| Formula | Functional | Remark | Allen-Feldman thermal conductivity (100 K) [W/(m K)] | Allen-Feldman thermal conductivity (150 K) [W/(m K)] | Allen-Feldman thermal conductivity (200 K) [W/(m K)] | Allen-Feldman thermal conductivity (250 K) [W/(m K)] | Allen-Feldman thermal conductivity (400 K) [W/(m K)] | Allen-Feldman thermal conductivity (500 K) [W/(m K)] |
|---|---|---|---|---|---|---|---|---|
| melt-quenched amorphous 42.9La2O3–57.1HfO2 (mol%) | r2SCAN+rVV10 | a learned potential made the glass; this method failed its lab check; its conductivities tend to be low | 0.416 | 0.550 | 0.642 | 0.703 | 0.794 | 0.820 |
| melt-quenched amorphous 52.9ZrO2–41.3TiO2–5.8La2O3 (mol%) | r2SCAN+rVV10 | a learned potential made the glass; this method failed its lab check; its conductivities tend to be low | 0.456 | 0.660 | 0.809 | 0.914 | 1.08 | 1.13 |